{"formula": "gas-phase N2⁺ formation via e⁻ + Ni(CO)3(N2) → Ni(CO)3 + N2⁺ + 2e⁻", "xc": "ωB97M-V//ωB97X-D3(BJ)", "remark": "not checked against measurements", "thermochemical threshold at 0 K [eV]": 16.14}
{"formula": "hexagonal GaN", "case": "N_i-Si_Ga pair, charge 0, Cs symmetry, local vibrational mode: the highest of 11", "xc": "r2SCAN meta-GGA", "harmonic vibrational frequency [cm^-1]": 1158, "ν̃_harm (¹⁴N → ¹⁵N at the defect's N) [cm^-1]": 1132, "harmonic frequency with the defect's ²⁸Si replaced by ³⁰Si [cm^-1]": 1154, "ω_harm (¹⁴N → ¹⁵N at an N 1.45 Å from the defect N) [cm^-1]": 1149}
{"formula": "bare Cu(111)", "case": "RuO4 adsorbed on a full inhibitor layer of butanethiol (bound by BuSH → C4H9S* + ½ H2; 6.1 per nm²), 1.48 nm² cell", "xc": "transition-state theory on optB88-vdW//r2SCAN+rVV10", "remark": "not checked against measurements; the adsorbed precursor is ionized, so this holds only at about one per cell; with estimated vibrations", "Arrhenius activation energy Ea,des for desorption of the intact molecule, T = 250 °C [eV]": 0.82, "log10 k_des (k_des in s⁻¹) for desorption of the intact molecule at 150 °C": 5.5, "log10 k_des (k_des in s⁻¹) for desorption of the intact molecule at 250 °C": 7.5, "log10 k_des (k_des in s⁻¹) for desorption of the intact molecule at 350 °C": 8.7}
{"formula": "amorphous In-Zn oxide (In:Zn = 1:1)", "case": "metal with the most spin at an O vacancy (charge +1)", "xc": "LAK on r2SCAN geometries", "remark": "not checked against measurements; a learned potential made the glass; the isotropic part lacks core polarization; such forms are almost never the stable ones; most sites may ionize in a larger cell", "isotropic ¹¹⁵In hyperfine coupling (mean over 14 sites where that is In) [MHz]": 2801, "A_iso(¹¹⁵In) (min. of 14 sites where that metal is In) [MHz]": 1072, "highest ¹¹⁵In Fermi contact hyperfine coupling over 14 sites where the metal in question is In [MHz]": 5151, "scatter (1σ) of the isotropic ¹¹⁵In hyperfine coupling (over 14 sites where that is In) [MHz]": 1264, "isotropic ¹¹⁵In hyperfine coupling (mean over the 10 sites where it's bonded to 4 O) [MHz]": 3029, "isotropic ¹¹⁵In hyperfine coupling (mean over the 3 sites where it's bonded to 5 O) [MHz]": 2300}
{"formula": "gas-phase ion-pair formation e⁻ + i-C3F7I → CF3CICF3⁺ + F⁻ + e⁻", "case": "parent molecule: heptafluoro-2-iodopropane", "xc": "r2SCAN-D4//ωB97X-D3(BJ)", "remark": "not checked against measurements", "thermochemical threshold at 0 K [eV]": 10.27}
{"formula": "perovskite CaHfO3", "case": "(110) film at 0% biaxial strain, space group P-1", "xc": "DFT (PBEsol)", "remark": "not checked against measurements", "min. optical phonon freq. at Γ (20 atoms/cell, no NAC) [cm^-1]": 80, "frequency of the highest zone-center optical mode (20 atoms per cell, no LO/TO splitting) [cm^-1]": 793}
{"formula": "cubic rocksalt (B1) Al0.83Sc0.17N with 8.33% indium substitution on the cation sublattice", "case": "cell and ions relaxed to zero stress, single Al36Sc8In4N48 SQS cell", "xc": "DFT (PBEsol)", "remark": "the same calculation in r2SCAN+rVV10 missed its lab check", "total energy difference with respect to the wurtzite phase [meV per formula unit]": 192.8}
{"formula": "a-InGaZnO4 (6.9 OH/nm²)", "case": "reaction OH* + N2H4 → NHNH2* + H2O (surface group's replacement), slab area 1.16 nm² per cell", "xc": "r2SCAN+rVV10", "remark": "not checked against measurements; a higher saddle may lie on the way; one patch of a glass that a learned potential made; the barrier may be largely the molecule's release from another site", "activation energy Ea measured from the adsorbed state [eV]": 1.06, "energy of the transition state with respect to the infinitely separated reactants [eV]": -0.39, "reverse activation energy relative to the adsorbed products [eV]": 0.82, "overall barrier Eb (biggest climb from any state to a downstream state, up to and including desorption) [eV]": 1.24}
{"formula": "indium zinc oxide (amorphous, 1 In per 5 Zn)", "case": "O atom (bonded to 3 In at 2.08 to 2.17 Å), non-defective cell, melt-quench realization 1", "xc": "LAK on r2SCAN geometries", "remark": "such values missed their lab check; a learned potential made the glass", "electric quadrupole coupling constant C_Q of the O-17 nucleus [MHz]": 3.20}
{"formula": "gas-phase electron-impact dissociative ionization TaCl5(C2H4) + e⁻ → Cl⁺ + TaCl4(C2H4) + 2e⁻", "xc": "ωB97M-V//ωB97X-D3(BJ)", "remark": "not checked against measurements", "thermochemical threshold at 0 K [eV]": 16.38}
{"formula": "the Σ59 (7-13)[11-2] symmetric tilt grain boundary in diamond-cubic C", "xc": "HSE06 hybrid DFT", "remark": "not checked against measurements", "σGB (grain boundary energy) [J/m2]": 4.618}
{"formula": "amorphous InGaZnO_x (In/Ga/Zn molar ratio 4/1/1)", "case": "O atom (bonded to 3 In and 1 Zn at 1.87 to 2.44 Å), non-defective cell, melt-quench realization 1", "xc": "HSE06 on r2SCAN geometries", "remark": "such values missed their lab check; a learned potential made the glass", "electric quadrupole coupling constant C_Q of the O-17 nucleus [MHz]": 2.70}
{"formula": "alpha-quartz SiO2", "sg": "P3221", "case": "vacancy of O next to a vacancy of O, in its lowest form at each charge", "xc": "DD-r2SCAN", "remark": "its two charges lie on unlike sites or axes; not checked against measurements", "acceptor ionization energy (0/1-) [eV]": 9.18, "d(ET − EV)/dp, 0/-1 level [meV/GPa]": 69, "pressure dependence of the (0/-1) level depth below EC, d(EC − ET)/dP [meV/GPa]": 60}
{"formula": "peroxide center from intrinsic hole trapping (q = +2) in amorphous indium-gallium-zinc oxide with a metal atom ratio of 2:1:2", "case": "within a few Å of an O site at EV, initially d(O–Zn) = 1.85, 1.90 Å and d(O–In) = 2.11 Å", "xc": "r2SCAN meta-GGA", "remark": "a learned potential made the glass; not checked against measurements, and a related check on crystals missed; one site in one model", "(2+/0) defect level below the bottom of the conduction band [eV]": 1.06, "(2+/0) defect level above the top of the valence band [eV]": 0.20}
{"formula": "a-HfO2 (6.7 OH/nm²)", "case": "reaction O-H* + HfCp(NMe2)3 → O-Hf(C5H5)(NMe2)2* + HNMe2 (HfCp(NMe2)3 = (cyclopentadienyl)tris(dimethylamido)hafnium) at a full inhibitor layer of pivalic acid (bound by tBuCOOH + OH* → C5H9O2* + H2O; 3.3 per nm²), less one molecule per cell,, 1.19 nm² supercell, gas pressure 10 Pa", "xc": "transition-state theory on rev-vdW-DF2//r2SCAN+rVV10", "remark": "not checked against measurements; one patch of a glass that a learned potential made; with estimated vibrations", "log10 of the site-normalised net rate (s⁻¹) at 150 °C, parallel reactions not considered": -26.6, "log10 of the site-normalised net rate (s⁻¹) at 250 °C, parallel reactions not considered": -22.9, "log10 of the site-normalised net rate (s⁻¹) at 350 °C, parallel reactions not considered": -20.4}
{"formula": "diamond cubic Si", "case": "Se_Si, charge +1, spin 1/2, about Td symmetry, nucleus: Si with 4 Si at 2.36 Å, 4.5 Å from the atom with the most spin, mean of 6 alike", "xc": "PBEsol on HSE06 geometries", "N↑ − N↓ in the atom's Voronoi cell [electrons]": 0.001}
{"formula": "the aqueous oxidation of the Si-Si bond of Si(SiH3)(OH)2-SiH3 (a cluster model of silicon) by H2O2", "case": "3 further explicit waters, etchant at 1 mol/L, an alternative to the lowest path found, multistep oxidation", "xc": "r2SCAN-D4/SMD//B3LYP-D4", "remark": "this method missed its lab check", "activation free energy at 25 °C (largest rise from the reactants or any earlier minimum) [kJ/mol]": 58.5}
{"formula": "wurtzite AlN", "sg": "P6_3mc, no. 186", "case": "Si_Al, spin magnetic moments of 1 and 0 μB in charge states 0 and -1, respectively", "xc": "r2SCAN meta-GGA", "remark": "one charge is never the lowest (negative U); from an extrapolated curve; such values missed their lab check", "Franck–Condon shift dFC in charge state -1, from the geometry of charge state 0 [eV]": 1.29, "Huang–Rhys factor S for relaxation in charge state -1 from the geometry of charge state 0": 25}
{"formula": "Si on Ga's site near the interface of amorphous HfO2 on amorphous InGaZnO4", "case": "2.8 Å into the amorphous InGaZnO4 from interface 1", "xc": "r2SCAN meta-GGA", "remark": "one site in one model; shallow levels aren't counted", "equilibrium charge state over the entire bandgap of amorphous InGaZnO4 [e]": 1}
{"formula": "gas-phase CO⁺ formation via e⁻ + Pt(CO)4 → Pt(CO)3 + CO⁺ + 2e⁻", "xc": "PBE0-D3(BJ)//ωB97X-D3(BJ)", "remark": "not checked against measurements", "thermochemical threshold at 0 K [eV]": 14.71}
{"formula": "Dy2O3 (dysprosium oxide)", "sg": "Ia-3, no. 206", "case": "P_i", "xc": "r2SCAN with HSE06 band edges", "remark": "a lower state may be missing; an unsure finite-size correction; the host's gap may be too narrow; 4f levels left out", "(5+/3+) defect level above the top of the valence band [eV]": 2.06, "(5+/3+) defect level below the bottom of the conduction band [eV]": 3.39, "(3+/1+) defect level above the top of the valence band [eV]": 3.24, "(3+/1+) defect level below the bottom of the conduction band [eV]": 2.21}
{"formula": "amorphous InGaZnO_x (In/Ga/Zn molar ratio 1/1/4)", "case": "O atom (bonded to 2 In and 2 Zn; 2.98 Å from the defect) at interstitial H (charge +1; as a hydroxyl; nearest metals Zn at 2.3 Å, Ga at 2.5 Å, Zn at 2.5 Å, In at 2.6 Å and Zn at 2.9 Å)", "xc": "r2SCAN meta-GGA", "remark": "not checked against measurements; a learned potential made the glass; includes a lasting rearrangement of the glass; without the cell's charged background, about 0.2 eV higher per unit of positive charge; with the core hole its sign may differ", "initial-state contribution to the O 1s binding energy shift from the average over O atoms in the defect-free film [eV]": 0.27, "initial-state O 1s core-level binding energy shift relative to the same atom in the defect-free structure [eV]": 0.49}
{"formula": "the reaction Ru(CH2CHCCH2)* → Ru* + CH2CHCCH2* on Ru(10-15)", "xc": "optB88-vdW//rev-vdW-DF2", "remark": "this method puts whole depositions too far uphill", "reaction energy with each species adsorbed separately [eV]": 0.07}
{"formula": "zinc-blende InSb", "sg": "F-43m", "case": "As on Sb's site, with the pure elements as reservoirs", "xc": "HSE06 hybrid DFT", "remark": "an unsure finite-size correction; not checked against measurements", "midgap formation energy [eV]": -0.15, "preferred defect charge q with the electron chemical potential at mid-gap [e]": 0.00, "formation energy at the VBM for charge state 0 [eV]": -0.15}